wurtzite-type CoO(0001) surface with a bridging OH coverage of 5.7 nm⁻² (model of the native oxide of Co), reaction O-H* + RuCpEt(CO)2 → O-Ru(C5H5)(CO)2* + C2H6 (RuCpEt(CO)2 = dicarbonyl(cyclopentadienyl)(ethyl)ruthenium), 1.40 nm² of surface per supercell by HSE06-D3(BJ)//r2SCAN+rVV10 (remark: not checked against measurements) -> ΔE_rxn (separated reactants → adsorbed products) -0.36 eV, overall energy change of reaction from isolated reactants to isolated products 0.06 eV, energy required to desorb the gaseous product 0.42 eV
clean Pt(111) surface, reaction [C4H7O]* + MoCl5 → Cl* + [C4H7O]MoCl4* at a full inhibitor layer of butanal (bound by butanal → C4H7O* + ½ H2; 5.4 per nm²), 1.67 nm² supercell, gas pressure 10 Pa by transition-state theory on r2SCAN+rVV10 (remark: not checked against measurements; an unconfirmed saddle; the adsorbed precursor is ionized, so this holds only at about one per cell; the product can fall back, so it assumes a further step that takes 1 s; the reference layer relaxed to a lower form; with estimated vibrations) -> common logarithm of the net per-site reaction rate in s⁻¹ at 250 °C, competition from other reactions ignored -16.8, common logarithm of the net per-site reaction rate in s⁻¹ at 400 °C, competition from other reactions ignored -16.1, common logarithm of the net per-site reaction rate in s⁻¹ at 550 °C, competition from other reactions ignored -15.7
amorphous HfO2 with 6.7×10¹⁴ OH/cm², reaction OH* + OctSH → C8H17S* + H2O (OctSH = 1-octanethiol), 2.39 nm² supercell, gas pressure 10 Pa by transition-state theory on ωB97M-V//r2SCAN+rVV10 (remark: r2SCAN+rVV10 missed its lab check on sticking probabilities; a lower path may exist; one patch of a glass that a learned potential made) -> Arrhenius activation energy of the reaction from the adsorbed state at 250 °C 0.65 eV, decadic logarithm of the rate coefficient in s⁻¹ for reaction out of the adsorbed state at 250 °C 5.9, log10 of the backward rate constant (s⁻¹) at 250 °C 10.5, decadic logarithm of the reaction probability per incident molecule at 250 °C -0.7
NH2/NH-terminated amorphous Si3N4 (4.3 NH2/nm², 4.3 NH/nm²), reaction Ru(acac)2(CO)2 → RuC12H14O6* (in which the surface's Si-N bond parts; Ru(acac)2(CO)2 = bis(acetylacetonato)dicarbonylruthenium), 2.33 nm² of surface per supercell by rev-vdW-DF2//r2SCAN+rVV10 (remark: r2SCAN+rVV10 missed its lab check on barriers; its edge-sharing tetrahedra may be unusually reactive; one patch of a glass that a learned potential made; the slab has a lower form) -> E_TS − E_IS, with the adsorbed state as initial state (IS) 1.35 eV, E_TS relative to the separated reactants 0.49 eV